| Formula | Space group | System | Theory | Remark | Result |
|---|---|---|---|---|---|
| NiCoPdPt | Imma, orthorhombic | - | r2SCAN | - | density of states within about 0.4 eV of the Fermi energy 0.874 states/eV per atom; spin polarisation near the Fermi level -68.92 %; maximum zone-centre phonon frequency ω_max of the modelled cell 264.7 cm-1; maximum site-projected spin moment 2.258 μB |
| antiperovskite PtCr3N | - | - | PBEsol | not the ground state; doubtful | density of states within about 0.4 eV of the Fermi energy 1.246 states/eV per atom |
| RuCo2NiSi8 | P4/mmm | +3% biaxial strain in the (001) plane, other dimensions held | LDA | - | density of states within about 0.4 eV of the Fermi energy 0.417 states/eV per atom |
| Al9Co2Sr | P6/mmm, hexagonal | - | r²SCAN+rVV10 | - | density of states within about 0.4 eV of the Fermi energy 0.165 states/eV per atom |
| MoVP2 | Pmc2_1, orthorhombic | superlattice period 2 + 2 | HSE06 | - | density of states within about 0.4 eV of the Fermi energy 0.417 states/eV per atom |
| In8Bi2NiCu | I4/mmm, tetragonal | - | optPBE-vdW | - | density of states within about 0.4 eV of the Fermi energy 0.480 states/eV per atom; enthalpy of mixing ΔH_mix from the P4/mmm end members NiBiIn4 and CuBiIn4 1.979 meV per atom |
| Nb2Ta3VC6 | P3m1, trigonal | - | revTPSS | - | density of states within about 0.4 eV of the Fermi energy 0.372 states/eV per atom |
| TiMo3Se2Te6 | P3m1 | - | HSE06 | - | density of states within about 0.4 eV of the Fermi energy 0.125 states/eV per atom |
| In4B2As3Sb3 | P3m1, trigonal | - | rev-vdW-DF2 | - | density of states within about 0.4 eV of the Fermi energy 0.198 states/eV per atom |
| Nb3Ge2Sn | P3m1, trigonal | - | r2SCAN | - | density of states within about 0.4 eV of the Fermi energy 0.809 states/eV per atom |
| SrNi2SiGe | Fmm2 | - | HSE06 | - | density of states within about 0.4 eV of the Fermi energy 0.431 states/eV per atom; maximum zone-centre phonon frequency ω_max of the modelled cell 340.6 cm-1 |
| InTe (indium(II) telluride) | Fm-3m, cubic | - | LDA | - | density of states within about 0.4 eV of the Fermi energy 0.391 states/eV per atom |